First-principles data

gaseous P(OEt)2⁻, singlet, anion of: diethoxophosphorus by ωB97X-D3(BJ) → shortest P-O distance (center to ligand) 1.718 Å, longest P-O distance (center to ligand) 1.724 Å, O-P-O angle 100 degrees
gaseous PO2Br⁺, doublet, cation of: bromodioxophosphorus by ωB97X-D3(BJ) → shortest P-O distance (center to ligand) 1.431 Å, longest P-O distance (center to ligand) 1.521 Å, P-Br distance 2.072 Å, smallest Br-P-O angle 98 degrees, largest Br-P-O angle 130 degrees, O-P-O angle 133 degrees
gaseous PO(OH)⁺, doublet, cation of: hydroxooxophosphorus by ωB97X-D3(BJ) → shortest P-O distance (center to ligand) 1.451 Å, longest P-O distance (center to ligand) 1.540 Å, O-P-O angle 121 degrees
gaseous P(OH)3, name: trihydroxyphosphine by ωB97X-D3(BJ) → shortest P-O distance (center to ligand) 1.614 Å, longest P-O distance (center to ligand) 1.647 Å, smallest O-P-O angle 96 degrees, largest O-P-O angle 103 degrees
gaseous P(OMe)3 by PBE0-D3(BJ) → shortest P-O distance (centre to ligand) 1.608 Å, longest P-O distance (centre to ligand) 1.643 Å, intrinsic atomic orbital charge on the central P 1.25 e, Bader charge on the central P 2.30 e
gaseous P(OMe)2⁺, singlet, cation of: dimethoxophosphorus by ωB97X-D3(BJ) → shortest P-O distance (center to ligand) 1.525 Å, longest P-O distance (center to ligand) 1.546 Å, O-P-O angle 105 degrees
gaseous PO(OH)2⁻, singlet, anion of: dihydroxooxophosphorus by ωB97X-D3(BJ) → shortest P-O distance (center to ligand) 1.525 Å, longest P-O distance (center to ligand) 1.702 Å, smallest O-P-O angle 99 degrees, largest O-P-O angle 103 degrees